{"compound": "Zn2Cd3Mg3O8", "space_group": "C2/m", "system": "neutral cadmium-on-zinc antisite, 32-atom simulation cell", "method": "evGW0@r2SCAN", "calculated largest energy gap near the Fermi level [eV]": 2.688, "calculated gap between the highest occupied and lowest unoccupied levels [eV]": 2.688}
{"compound": "TiGeO4", "space_group": "Pmmm", "system": "chlorine replacing oxygen (next to 1 Ge and 2 Ti), 1 out of 24", "method": "HSE06 hybrid DFT", "calculated largest energy gap near the Fermi level [eV]": 1.689, "calculated gap between the highest occupied and lowest unoccupied levels [eV]": 1.528, "net spin magnetization integrated over the cell [μ_B]": 1, "maximum site-projected spin moment [μ_B]": 0.512}
{"compound": "MgCsBr3", "space_group": "P63/mmc", "system": "neutral magnesium vacancy, 30-atom simulation cell", "method": "HSE06 hybrid DFT", "calculated largest energy gap near the Fermi level [eV]": 5.103, "calculated gap between the highest occupied and lowest unoccupied levels [eV]": 0.185, "net spin magnetization integrated over the cell [μ_B]": 2, "maximum site-projected spin moment [μ_B]": 0.242}
{"compound": "AlGaAg2O4", "space_group": "I-4", "system": "zinc replacing gallium, 1 out of 4", "method": "vdW-DF-cx+U", "remark": "doubtful: a missing or small moment may come from starting with too little spin, or none", "calculated largest energy gap near the Fermi level [eV]": 0.493}
{"compound": "H2VSeO5", "space_group": "P-1", "method": "DD-PBE0", "remark": "doubtful", "calculated largest energy gap near the Fermi level [eV]": 3.720}
{"compound": "SnGe2Si3N8", "space_group": "R3m", "system": "bismuth replacing germanium (4-fold site), 1 out of 4", "method": "HSE06 hybrid DFT", "calculated largest energy gap near the Fermi level [eV]": 0.667, "calculated gap between the highest occupied and lowest unoccupied levels [eV]": 0.000}
{"compound": "TaFeMg2O6", "space_group": "R3", "system": "chlorine replacing oxygen (site 1 of 2), x_Cl = 16.7%", "method": "HSE06 hybrid DFT", "remark": "not the ground state; doubtful", "calculated largest energy gap near the Fermi level [eV]": 3.530}
{"compound": "AlLiRb2F6", "space_group": "P-3m1", "method": "sX-LDA", "calculated largest energy gap near the Fermi level [eV]": 9.501, "calculated gap between the highest occupied and lowest unoccupied levels [eV]": 9.501}
{"compound": "CaSO4", "space_group": "I41/a", "system": "neutral sulfur vacancy, 24-atom simulation cell", "method": "PBE0", "remark": "doubtful", "calculated largest energy gap near the Fermi level [eV]": 3.268}
{"compound": "Al2K2O3F2", "space_group": "C2/m", "system": "gallium replacing aluminum, x_Ga = 25%", "method": "HSE06 hybrid DFT", "calculated largest energy gap near the Fermi level [eV]": 5.542, "calculated gap between the highest occupied and lowest unoccupied levels [eV]": 5.542}
{"compound": "Sn3Ca2O8", "space_group": "C2/m", "system": "gallium replacing tin (site 1 of 2), 1 out of 6", "method": "HSE06 hybrid DFT", "calculated largest energy gap near the Fermi level [eV]": 3.425, "calculated gap between the highest occupied and lowest unoccupied levels [eV]": 0.420, "net spin magnetization integrated over the cell [μ_B]": 1, "maximum site-projected spin moment [μ_B]": 0.234}
{"compound": "SnPbSSe", "space_group": "P21/m", "system": "bromine replacing selenium, 1 out of 8", "method": "HSE06 hybrid DFT", "remark": "doubtful: the cells may differ in a second way, such as a distortion that only some of them made, so their differences needn't come from the stated change", "calculated largest energy gap near the Fermi level [eV]": 0.511, "calculated gap between the highest occupied and lowest unoccupied levels [eV]": 0.000}
{"compound": "double perovskite WLaMgNaO6", "space_group": "C2/m", "system": "lithium replacing sodium, 1 out of 4", "method": "r2SCAN+rVV10", "calculated largest energy gap near the Fermi level [eV]": 3.678, "calculated gap between the highest occupied and lowest unoccupied levels [eV]": 3.678}
{"compound": "In2Sc2K4PO7", "space_group": "Cm", "system": "dopants close together", "method": "HSE06 hybrid DFT", "calculated largest energy gap near the Fermi level [eV]": 2.376, "calculated gap between the highest occupied and lowest unoccupied levels [eV]": 2.376, "defect pairing energy (negative when pairing is favourable) [eV]": -2.328}
{"compound": "TiPbO3", "space_group": "C2/c", "system": "tin replacing lead (site 2 of 2), 1 out of 8", "method": "RS-DDH", "calculated largest energy gap near the Fermi level [eV]": 4.057, "calculated gap between the highest occupied and lowest unoccupied levels [eV]": 4.057}
{"compound": "Hf2TiSe6", "system": "sheet", "method": "HISS", "calculated largest energy gap near the Fermi level [eV]": 1.276, "calculated gap between the highest occupied and lowest unoccupied levels [eV]": 1.276}
{"compound": "Ag2TeS", "space_group": "Pc", "method": "revPBE0", "calculated largest energy gap near the Fermi level [eV]": 1.745, "calculated gap between the highest occupied and lowest unoccupied levels [eV]": 1.745}
{"compound": "CdZnI4", "space_group": "P-4m2", "system": "Cu substituting for Zn, 1 in 4", "method": "r2SCAN+D3(BJ)", "calculated largest energy gap near the Fermi level [eV]": 2.501, "calculated gap between the highest occupied and lowest unoccupied levels [eV]": 0.000}
{"compound": "stannite ZnCu2SiTe4", "space_group": "I-42m", "measured": "band gap = 1.47 eV (stannite, 300 K, direct)", "method": "HSE06 hybrid DFT", "calculated largest energy gap near the Fermi level [eV]": 1.133, "calculated gap between the highest occupied and lowest unoccupied levels [eV]": 1.133}
{"compound": "SnHfPb2O6", "space_group": "R3", "system": "neutral lead vacancy (site 1 of 2), 30-atom simulation cell", "method": "TM", "calculated largest energy gap near the Fermi level [eV]": 2.323, "calculated gap between the highest occupied and lowest unoccupied levels [eV]": 0.000}
{"compound": "AlGaHgS3Se", "space_group": "P1", "system": "neutral gallium vacancy, 35-atom simulation cell", "method": "HSE06 hybrid DFT", "calculated largest energy gap near the Fermi level [eV]": 1.336, "calculated gap between the highest occupied and lowest unoccupied levels [eV]": 0.842, "net spin magnetization integrated over the cell [μ_B]": 1, "maximum site-projected spin moment [μ_B]": 0.462}
{"compound": "GeS2", "space_group": "I-42d", "system": "tellurium replacing sulfur, x_Te = 12.5%", "measured": "undoped GeS2 (amorphous, glass): optical gap = 3.2 eV (approximate)", "method": "HSE06 hybrid DFT", "calculated largest energy gap near the Fermi level [eV]": 2.763, "calculated gap between the highest occupied and lowest unoccupied levels [eV]": 2.763}
{"compound": "GaScN2", "space_group": "Cm", "system": "tin replacing gallium (site 2 of 2), 1 out of 8", "method": "r2SCAN-L", "calculated largest energy gap near the Fermi level [eV]": 1.860, "calculated gap between the highest occupied and lowest unoccupied levels [eV]": 0.000}
{"compound": "Ba8AgAs5", "space_group": "I-4", "system": "Ge substituting for As (site 1 of 2), 10% Ge", "method": "HSE06 hybrid DFT", "remark": "doubtful", "calculated largest energy gap near the Fermi level [eV]": 0.706, "calculated gap between the highest occupied and lowest unoccupied levels [eV]": 0.706}